Computed values

Formula & Symmetry & Case & Method & Remark & Result & observed \\
\hline
Cd3HgTe4 & R3m & selenium on the tellurium site (site 1 of 4), site fraction 1/16 & DFT-PBE & - & unit cell dimension a 4.679 Å; c 45.76 Å; average distance from the dopant site to its 4 nearest neighbors 2.737 Å; ΔV/V (per-atom volumes) -1.165 % & - \\
epsilon-FeSi & P2_13 & (001) slab, 11.2 Å thick film & DFT-PBE & doubtful & surface formation energy 2.35 J m⁻² & - \\
rock-salt PbSe & - & - & DFT-PBE & - & bulk modulus B0 46 GPa & bulk modulus = 54 GPa (clausthalite) \\
B1 CdO & - & (110) slab, 11.7 Å thick film & DFT-PBEsol & - & surface formation energy 1.37 J m⁻² & CdO (Fm-3m): mean surface energy = 0.5 J/m² (rough surface enthalpy from heat of dissolution of powder, heat of solution calorimetry) \\
Si2CGe & P3m1 & (11-20) slab, 3.4 Å thick film & DFT-PBEsol & - & surface formation energy 0.50 J m⁻² & - \\
m-ZrO2 & - & (001) slab, 10.4 Å thick film & HSE06@PBE & - & E_vac − E_VBM 8.26 eV & - \\
anti-ReO3 Cu3N & - & neutral fluorine in an interstitial position, 32-atom host supercell, Cu-rich regime & DFT-PBEsol & - & defect formation enthalpy ΔHf -2.08 eV & - \\
bct Sn & I4/mmm & substitutional lead atom, 6.25% Pb doping & r²SCAN+rVV10 & doubtful & average DOS within approximately ±0.4 eV of the Fermi level 0.479 states/eV per atom & - \\
CoPdNi & P3m1 & - & DFT-PBEsol & - & unit cell dimension a 2.592 Å; c 6.198 Å; density ρ 10.31 g/cm³; nearest-neighbor distance averaged over all atoms 2.471 Å; shortest interatomic distance 2.410 Å & - \\
Y2Zr2O7 & Fd-3m & neutral Y vacancy, 44-atom cell & r²SCAN+D3(BJ)-ATM & - & net spin magnetic moment per cell 3 μB; maximum spin magnetic moment on a single atom 0.210 μB & - \\
orthorhombic CaTiO3 & Pnma & (100) slab, 10.9 Å thick film & DFT-PBEsol & - & E_vac − E_CBM 3.69 eV & - \\
Fe4SeS3 & - & two-dimensional structure & DFT (LDA) & doubtful & work function Φ 4.53 eV & - \\